PBEsol ΔSCF on r²SCAN+rVV10 geometries gives a surface Ta atom (bonded to H and 10 Ta, and to Si of the adsorbate; level with the adsorbate-free surface's top heavy atom; one of 2 alike) beside the adsorbed product of the step SiH3* → SiH2* + H* (earlier: SiH4 dissociates at its bond to H) on clean Ta(110) surface (0.81 nm⁻² coverage) (remark: its lab check passed, but had no case like this; the product may have lower forms) a Ta 4f7/2 binding energy (referenced to the Fermi level, calibrated to one measured line) of 21.78 eV and a Ta 4f7/2 chemical shift referenced to the substrate's own Ta 4f7/2 line of 0.22 eV.